HgTe3Zn2 (Cm, monoclinic) | r²SCAN+D4 | calculated widest band gap in the vicinity of the Fermi level 0.940 eV | calculated E_LUMO − E_HOMO 0.940 eV
Bi2Mg6N (Fm-3m, cubic), neutral Mg vacancy defect, 36-atom host supercell | v2-sregTM | average DOS within approximately ±0.4 eV of the Fermi level 0.197 states/eV per atom
BaGaGePbPt (Aem2, orthorhombic) | DFT-PBEsol | cell volume per atom 24 Å^3/atom
AsCeORu (P4/nmm, tetragonal) | OFR2 | average DOS within approximately ±0.2 eV of the Fermi level 0.884 states/eV per atom | spin polarisation of the electronic states near the Fermi level 69.31 % | maximum spin magnetic moment on a single atom 0.622 Bohr magnetons
AsHfPZr (P-3m1, trigonal) | optB88-vdW | average DOS within approximately ±0.4 eV of the Fermi level 0.284 states/eV per atom
Ru6CoAg (P4/mmm) | hybrid DFT (HSE06) | average DOS within approximately ±0.4 eV of the Fermi level 0.842 states/eV per atom
Cd7HgS7Se (R3m), neutral S interstitial, 48-atom cell, from the pure elements | r²SCAN+D3(BJ)-ATM (remark: doubtful: it includes the strain energy of another functional's geometry) | formation energy 1.2 eV
AsCa4Cd2P3Zn2 (Pm, monoclinic) | hybrid DFT (HSE06) | volumetric mass density 4.051 g/cm^3 | mean nearest-neighbor separation 2.691 angstrom | cell parameter a 6.832 angstrom | b lattice parameter 4.168 angstrom | c-axis length 10.03 angstrom | lattice parameter β (conventional cell) 101.2 deg
AuCu2Sn3 (11-20) surface (R-3, rhombohedral), 7.3 Å thick layer | DFT (r2SCAN) | surface energy per unit area 0.8 J/m2
CdPb5S3Se3 (Pmm2, orthorhombic), neutral interstitial Cd, 24-atom supercell, elemental reference states | DFT-PBEsol | formation energy 1.6 eV
Ir6Mg5Ti (001) surface (Immm, orthorhombic), 6.5 Å thick layer | HISS | calculated Eg 0.0 eV
La3Ru2Zn9 (C2/m), neutral Ru-on-La antisite (17-fold site), 28-atom cell | DFT (r2SCAN) | average nearest-neighbor outward relaxation at the defect site -0.133 angstrom | maximum host-atom displacement Δr_max 0.967 angstrom
cotunnite lead(II) chloride (001) surface (Pnma, orthorhombic), 14.9 Å thick layer | GW (G0W0 from r²SCAN) | calculated smallest direct gap 4.768 eV [experiment: bulk PbCl2 (orthorhombic, Pnma): band gap 4.88 eV (298 K)]
RuTa5 (P4/mmm, tetragonal), Ag dopant on a Ru site, 1 out of 4 | DFT (r2SCAN) | average DOS within approximately ±0.4 eV of the Fermi level 0.806 states/eV per atom
BiHg14Se9Te6 (Cm, monoclinic) | DFT (r2SCAN) | cell parameter a 7.848 angstrom | b lattice parameter 22.53 angstrom | c-axis length 11.04 angstrom
AlY (110) surface (Pm-3m, cubic), 7.6 Å thick layer | vdW-DF3-opt1 (remark: doubtful: it includes the strain energy of another functional's geometry) | surface energy per unit area 1.3 J/m2
AgHfZr2 (110) surface (P4/mmm, tetragonal), 4.4 Å thick layer | DFT-PBEsol | surface energy per unit area 1.7 J/m2
Co2Sn13 (P-1, triclinic), Pb dopant on a Sn site (site 1 of 7), 1 out of 26 | vdW-DF3-opt2 | average DOS within approximately ±0.4 eV of the Fermi level 0.452 states/eV per atom
Rh5V, film, in (010) orientation,, ≈11 Å thick, Rh → Ir substitution at the outermost Rh sites | DFT-PBEsol | mean nearest-neighbor separation 2.570 angstrom | z_max − z_min of the atomic positions 9.220 angstrom | nearest-neighbour separation between a substitutional atom and the host film 2.511 angstrom
SrMg2V2O8 (R3m) | hybrid DFT (HSE06) (remark: doubtful: the cell and its end members may not have kept one structure) | mixing energy relative to Sr3V2O8 and Mg3V2O8 in the R-3m structure 129.3 meV atom⁻¹
lead hexafluorozirconate (Fm-3m, cubic) | DFT (r2SCAN) | cell parameter a 8.943 angstrom | volumetric mass density 3.830 g/cm^3 | mean nearest-neighbor separation 2.073 angstrom | average bond length from Pb to its 6 closest atoms 2.453 angstrom [experiment: PbZrF6 (Cmme): density 5.9 g/cm³]
InMnPd6 (P4/mmm, tetragonal), Tl dopant on an In site, 1 out of 4 | PBEsol+DMFT | largest persistent d-electron local moment in the paramagnet 4.100 Bohr magnetons | largest instantaneous d-shell moment m_inst 4.182 Bohr magnetons
CdHg3S2Te2 (11-20) surface (R3m, rhombohedral), 10.9 Å thick layer | DFT-PBEsol | ionisation energy 5.2 eV
Rh3VY2 (R-3m, rhombohedral) | DFT (r2SCAN) | average DOS within approximately ±0.4 eV of the Fermi level 0.573 states/eV per atom